DFT results

HSE06+D3 run on LaFAt2 (R3m), two-dimensional crystal, 1-layer slab finished: mean nearest-neighbor separation = 2.950 Å, distance between the outermost atomic planes = 4.647 Å, a = 4.317 Å
DFT-r2SCAN run on SnCuRhMg (110) surface (F-43m), thickness t = 4.4 Å finished: mean nearest-neighbor separation = 2.617 Å, z_max − z_min of the slab's atomic positions = 2.783 Å, shortest nearest-neighbor distance = 2.598 Å
DFT-r2SCAN run on IrP2 (010) surface (P2_1/c), thickness t = 5.8 Å finished: mean nearest-neighbor separation = 2.229 Å, z_max − z_min of the slab's atomic positions = 4.375 Å, shortest nearest-neighbor distance = 2.196 Å
DFT-r2SCAN run on CoRhHfSc (110) surface (F-43m), thickness t = 6.7 Å finished: mean nearest-neighbor separation = 2.682 Å, z_max − z_min of the slab's atomic positions = 4.730 Å, shortest nearest-neighbor distance = 2.606 Å
DFT-HSE06 run on In3Al2Sb5 (I-4m2), (100) surface, 6.8 Å film finished: mean nearest-neighbor separation = 2.750 Å, z_max − z_min of the slab's atomic positions = 5.178 Å, shortest nearest-neighbor distance = 2.661 Å
DFT-HSE06 run on ZnTe (Pmmn), (010) surface, 19.8 Å film finished: mean nearest-neighbor separation = 2.639 Å, z_max − z_min of the slab's atomic positions = 17.88 Å, shortest nearest-neighbor distance = 2.602 Å
DFT-r2SCAN run on NiPtW (110) surface (I4mm), thickness t = 3.8 Å finished: mean nearest-neighbor separation = 2.473 Å, z_max − z_min of the slab's atomic positions = 2.006 Å, shortest nearest-neighbor distance = 2.425 Å
DFT-r2SCAN run on PdAu3Cu2In3 (P-62m), (10-10) surface, 6.6 Å film finished: mean nearest-neighbor separation = 2.705 Å, z_max − z_min of the slab's atomic positions = 4.858 Å, shortest nearest-neighbor distance = 2.659 Å
DFT-r2SCAN run on AlPd2Pt (101) surface (I4/mcm), thickness t = 4.4 Å finished: mean nearest-neighbor separation = 2.499 Å, z_max − z_min of the slab's atomic positions = 2.352 Å, shortest nearest-neighbor distance = 2.481 Å
DFT-r2SCAN run on CuPd2Mg (110) surface (Fm-3m), thickness t = 8.6 Å finished: mean nearest-neighbor separation = 2.611 Å, z_max − z_min of the slab's atomic positions = 6.843 Å, shortest nearest-neighbor distance = 2.598 Å
DFT-r2SCAN run on PdRhScMg (110) surface (F-43m), thickness t = 11.2 Å finished: mean nearest-neighbor separation = 2.688 Å, z_max − z_min of the slab's atomic positions = 9.394 Å, shortest nearest-neighbor distance = 2.576 Å
DFT-r2SCAN run on Zn3PdY3Ge2 (10-10) surface (P-62m), thickness t = 5.9 Å finished: mean nearest-neighbor separation = 2.725 Å, z_max − z_min of the slab's atomic positions = 4.857 Å, shortest nearest-neighbor distance = 2.634 Å
DFT-r2SCAN run on Ga4BAs3Sb2 (11-20) surface (R3m), thickness t = 8.0 Å finished: mean nearest-neighbor separation = 2.386 Å, z_max − z_min of the slab's atomic positions = 7.174 Å, shortest nearest-neighbor distance = 2.253 Å
DFT-PBEsol run on Zn2Au2Ni, thin (001)-oriented layer, ca. 11 Å thick, in the ordered crystal's own setting, outermost Zn sites occupied by Cu finished: mean nearest-neighbor separation = 2.513 Å, distance between the outermost atomic planes = 8.522 Å, shortest interatomic distance between a substituted site and the remainder of the film = 2.437 Å
DFT-PBEsol run on Ge2Si10H3, two-dimensional crystal, Br-terminated in place of the outermost H finished: mean nearest-neighbor separation = 2.311 Å, distance between the outermost atomic planes = 14.93 Å, shortest interatomic distance between a substituted site and the remainder of the film = 2.218 Å
DFT-PBEsol run on CsCdAs, (100) film, about 9 Å thick (on the ordered crystal's own axes), with Sb for the outermost As finished: mean nearest-neighbor separation = 3.037 Å, distance between the outermost atomic planes = 7.633 Å, shortest interatomic distance between a substituted site and the remainder of the film = 2.740 Å